Simulation summary

SnSiC2 (P-4m2), -3% biaxial strain in the (110) plane by MACE-MPA-0 (machine-learned potential) => volume 12.9 Å³/atom
ordered Na<sub>0.5</sub>Li<sub>0.5</sub>S (P3m1), P3m1 order with 50% unlike pairs by DFT (PBE) => volume 19.8 Å³/atom
O4 Sn1 Zr1 (Cmmm), -3% biaxial strain in the (010) plane by MACE-MPA-0 (machine-learned potential) => volume 12.4 Å³/atom
GeSiCSn (R3m) by r2SCAN+rVV10 => volume 18.1 Å³/atom